{"compound": "BaSr2CoO5", "space_group": "I4/mcm", "method": "r²SCAN+U", "hole effective mass in the ab plane [m_0]": 23, "hole mass parallel to the c-axis [m_0]": 0.49}
{"compound": "Ni3PaO6", "space_group": "R3", "method": "r²SCAN+U", "hole effective mass in the ab plane [m_0]": 3.1, "hole mass parallel to the c-axis [m_0]": 3.2}
{"compound": "RaMnS3", "space_group": "P63/mmc", "method": "r2SCAN", "hole effective mass in the ab plane [m_0]": 0.78, "hole mass parallel to the c-axis [m_0]": 1.2}
{"compound": "ZrSnBr6", "space_group": "C2/m", "method": "r²SCAN+rVV10", "hole mass m_h at 2 degrees from [101] [m_0]": 0.25, "hole mass m_h at 2 degrees from [10−1] [m_0]": 0.46, "hole mass along the b-axis [m_0]": 10}
{"compound": "Cs2V4O9", "space_group": "P42/m", "method": "r²SCAN+U", "hole effective mass in the ab plane [m_0]": 12}
{"compound": "BaCoPuO5", "space_group": "C2/c", "method": "r²SCAN+U", "hole mass along the b-axis [m_0]": 5.2, "hole effective mass m_h* at 9° from [100] [m_0]": 8.0, "m_h at 9° to the (001) plane normal [m_0]": 22}
{"compound": "SrCuTeO6", "space_group": "P312", "method": "r2SCAN", "hole effective mass in the ab plane [m_0]": 12, "hole mass parallel to the c-axis [m_0]": 10}
{"compound": "Li3CuH4", "space_group": "Pmn21", "method": "r2SCAN", "hole mass parallel to the c-axis [m_0]": 0.55, "hole mass along the b-axis [m_0]": 2.2, "a-axis hole mass m_h,a [m_0]": 3.3}
{"compound": "Na4MgSi2Te6", "space_group": "C2", "method": "r²SCAN+rVV10", "hole mass along the b-axis [m_0]": 1.0, "hole mass parallel to the c-axis [m_0]": 1.8, "hole effective mass perpendicular to the bc plane [m_0]": 5.1}
{"compound": "NaInBr3", "space_group": "R3", "method": "r²SCAN+rVV10", "hole effective mass in the ab plane [m_0]": 3.6, "hole mass parallel to the c-axis [m_0]": 1.6}
{"compound": "Nb3Sb3O13", "space_group": "Cm", "method": "r2SCAN", "hole mass along the b-axis [m_0]": 1.1, "hole effective mass m_h* at 6° from [100] [m_0]": 1.6, "m_h at 6° to the (001) plane normal [m_0]": 17}
{"compound": "NaLiSbCl6", "space_group": "P-31c", "method": "r²SCAN+rVV10", "hole effective mass in the ab plane [m_0]": 13}